{"compound": "amorphous In-Ga oxide (In:Ga = 2:1)", "system": "O atom (neighbours Ga at 1.86 Å (which has 3 O), In at 2.06 Å (5 O), In at 2.11 Å (5 O); 2.39 Å from the defect) at an O vacancy (charge 0; the missing O was bonded to 2 In and 1 Ga; nearest metals Ga at 1.6 Å, In at 1.9 Å, In at 2.6 Å, Ga at 3.1 Å and In at 3.6 Å)", "method": "LAK with a full core hole on r2SCAN geometries", "remark": "such values missed their lab check; a learned potential made the glass", "defect-induced shift of the same atom's O K-edge onset [eV]": -0.49, "change in oxygen K-edge X-ray absorption centroid energy from that of the same atom without the defect [eV]": -0.12}
{"compound": "amorphous In-Zn oxide (In:Zn = 1:2)", "system": "O atom (neighbours Zn at 1.91 Å (which has 3 O), Zn at 1.95 Å (4 O), Zn at 2.00 Å (4 O), Zn at 2.07 Å (5 O); 2.73 Å from the defect) at an O vacancy (charge 0; the missing O was bonded to 1 In and 3 Zn; nearest metals In at 1.9 Å, Zn at 2.0 Å, Zn at 2.5 Å, Zn at 2.6 Å and Zn at 3.3 Å)", "method": "r2SCAN with half a core hole", "remark": "such values missed their lab check; a learned potential made the glass; the structure isn't a minimum in HSE06; includes a lasting rearrangement of the glass", "defect-induced shift of the same atom's O K-edge onset [eV]": -0.06, "change in oxygen K-edge X-ray absorption centroid energy from that of the same atom without the defect [eV]": -0.01}
{"compound": "amorphous In-Ga-Zn oxide (In:Ga:Zn = 1:4:1)", "system": "O atom (neighbours Ga at 1.86 Å (which has 4 O), Ga at 1.96 Å (3 O), In at 2.14 Å (6 O); 2.28 Å from the defect) at an O vacancy (charge 0; the missing O was bonded to 3 Ga; nearest metals Ga at 1.2 Å, Ga at 1.7 Å, Ga at 3.0 Å, Zn at 3.1 Å and Ga at 3.5 Å)", "method": "r2SCAN with half a core hole", "remark": "such values missed their lab check; a learned potential made the glass", "defect-induced shift of the same atom's O K-edge onset [eV]": 0.08, "change in oxygen K-edge X-ray absorption centroid energy from that of the same atom without the defect [eV]": -0.38}
{"compound": "indium zinc oxide (amorphous, 1 In per 1 Zn)", "system": "O atom (neighbours Zn at 1.93 Å (which has 4 O), Zn at 2.04 Å (4 O), In at 2.21 Å (5 O), In at 2.47 Å (6 O); 2.46 Å from the defect) at an O vacancy (charge 0; the missing O was bonded to 2 In and 2 Zn; nearest metals Zn at 1.7 Å, In at 1.8 Å, In at 2.1 Å, Zn at 2.3 Å and Zn at 3.0 Å)", "method": "r2SCAN with half a core hole", "remark": "such values missed their lab check; a learned potential made the glass", "defect-induced shift of the same atom's O K-edge onset [eV]": -0.19, "change in oxygen K-edge X-ray absorption centroid energy from that of the same atom without the defect [eV]": -0.28}